The reaction B(CH3)3(g) → B(CH3)2* + CH3* (dissociative adsorption) at the two atoms of one dimer (bare C and bare C) on otherwise H-saturated diamond(001)-2×1 slab (A = 1.01 nm² per surface cell) was studied in r2SCAN+rVV10, where its product-state bond length of the newly formed B–C bond equals 1.62 Å and its C–C distance for the bond formed in the reaction, in the product equals 1.54 Å.